Computed values

At the r2SCAN+rVV10 on rev-vdW-DF2 geometries level, an ordered monolayer of the alcohol C8H18O (R-OH → RO* + H*, R = octyl, H* on a surface anion) on clean rutile GeO2(110) (packing density 2.8 molecules/nm², 1 per supercell) (remark: not checked against measurements; sensitive to the slab's thickness) shows a SAM formation energy per molecule vs the unfunctionalized surface and gas-phase precursor (negative if exothermic) of -2.31 eV.
At the BEEF-vdW on rev-vdW-DF2 geometries level, an ordered monolayer of the phosphonic acid C12H24F3O3P (R-PO(OH)2 → RPO3H* + ½ H2, R = 12,12,12-trifluorododecyl) on bare Ag(111) substrate (packing density 3.97 molecules/nm², 2 per supercell) (remark: not checked against measurements) shows a SAM formation energy per molecule vs the unfunctionalized surface and gas-phase precursor (negative if exothermic) of -1.60 eV and a Φ_bare of 4.67 eV.
According to BEEF-vdW on rev-vdW-DF2 geometries, an ordered monolayer of the carboxylic acid C5H10O2 (R-COOH → RCOO* + H*, R = butyl, H* on a surface anion) on clean hexagonal La2O3(0001) slab (packing density 4.99 molecules/nm², 2 per supercell) (remark: not checked against measurements; includes a rearrangement of the surface) has a SAM formation energy per molecule vs the unfunctionalized surface and gas-phase precursor (negative if exothermic) of -1.53 eV.
At the rev-vdW-DF2 level, an ordered monolayer of the thiol C6H5F9S (R-SH → RS* + ½ H2, R = 1H,1H,2H,2H-perfluorohexyl) on bare Cu(100) substrate (packing density 2.63 molecules/nm², 1 per supercell) (remark: not checked against measurements; without the metal adatoms that real thiolates bind) shows a SAM formation energy per molecule vs the unfunctionalized surface and gas-phase precursor (negative if exothermic) of -1.89 eV and a grafting energy per unit area from the vapour onto the ungrafted surface (negative = favourable) of -5.0 eV/nm².
At the r2SCAN+rVV10 on rev-vdW-DF2 geometries level, an ordered monolayer of the phosphonic acid C11H26NO3P (R-PO(OH)2 → RPO3H* + H*, R = 11-aminoundecyl, H* on a surface anion) on bare GaN(10-10) (3.04 molecules per nm², 1 per cell) (remark: not checked against measurements; protons moved, so the layer isn't quite the equation's product) shows a SAM formation energy per molecule vs the unfunctionalized surface and gas-phase precursor (negative if exothermic) of -6.47 eV.